First-principles data

Formula & Symmetry & Functional & Width of the hyperbolic region [eV] & Average interband ε₂ between 800 and 2500 nm \\
\hline
BaNiSn$_{3}$ & I4mm & DFT-r2SCAN & 0.00 & 31 \\
CaMg$_{6}$Al & Amm2 & DFT-r2SCAN & 0.00 & 75 \\
ZrCu2 & I4/mmm & DFT-r2SCAN & 0.00 & 32 \\
FePtAl & Cmcm & DFT-r2SCAN & 0.00 & 28 \\
MgZn$_{4}$Al$_{2}$ & I4/mmm & DFT-r2SCAN & 0.00 & 81 \\
LaYPd5Ga2 & P4/mmm & DFT-r2SCAN & 0.00 & 31 \\
Zr4InC2Sb & P-6m2 & DFT-r2SCAN & 0.00 & 35 \\
Sc$_{4}$ZrPd & P4/mmm & DFT-r2SCAN & 0.00 & 41 \\